Simulation summary

We ran PET-OMAD-S (machine-learned potential) on HgPbZn₂Te₄ in C2/m and found that its lowest q = 0 optical phonon frequency ν_opt (minus sign if imaginary) is 34.76 cm^-1.